Al₃Cu₃Ir₂ [P3m1], neutral Al vacancy (6-fold site), 32-atom host supercell, chemical potentials taken from the elemental phases; PBEsol; defect formation enthalpy ΔHf 2.18 eV